Simulation summary

Calculations on the (110) surface of Hf5MoRu4 in P4/mmm (6.8 Å film) with r²SCAN+D3(BJ)-ATM (remark: doubtful) yield a density of states within about 0.2 eV of the Fermi level of 0.941 states/eV per atom. With r²SCAN, we obtain for a neutral Ag antisite on the As site (Ag_As) (site 2 of 2) in Ba8AgAs5 in I-4, tetragonal (28-atom host supercell) a mean outward shift of the defect site's first shell of neighbours of 0.106 Å and a largest shift of a host atom of 0.231 Å. With PBEsol+SOC, we obtain for Ge on the B site (Ge_B) in SrB2PtO6 in R-3, rhombohedral (12.5% Ge substitution) a net spin moment of the cell of 0.983 μB, a largest spin moment on one atom of 0.555 μB and a largest orbital moment on one atom, in size of 0.182 μB. Calculations on Ni substituting for Pd in Pt6PdAl in P4/mmm (1 in 4) with rVV10 yield a density of states within about 0.4 eV of the Fermi level of 1.000 states/eV per atom. With PBEsol, we obtain for Hf4BiAsP2 in P-6m2, hexagonal a density of states within about 0.4 eV of the Fermi level of 0.281 states/eV per atom. With HSE06+D3(BJ), we obtain for Ge on the C site (Ge_C) (site 3 of 3) in silver tricyanomethanide in Ima2, orthorhombic (1 in every 32 substituted) a calculated widest gap near the Fermi level of 2.023 eV and a calculated gap between filled and empty levels of 1.665 eV. Calculations on the (10-11) face of ilmenite-type sodium manganese trichloride (21.6 Å thin film) with HSE12s yield a largest spin moment on one atom of 4.670 μB. With PBEsol, we obtain for the (001) face of NaMoF6 in Fm-3m, cubic (12.6 Å thin film) a surface energy of 0.08 J/m².